Simulation summary

SrZrO3 (perovskite, 8 f.u. cell, 4 Ca in place of Sr) (stress-free crystal modeled by one SQS with Pm symmetry, pseudocubic lattice constants a ≤ b ≤ c) was studied in DFT-LDA (remark: the same calculation in r2SCAN+rVV10 missed its lab check; the perovskite cell's tilts and polarity may come from its cation order; the cell is polar, so this may be a frozen ferroelectric's response), where its relative weight of the soft mode in the phonon part of the permittivity (E ∥ c) equals 0.18.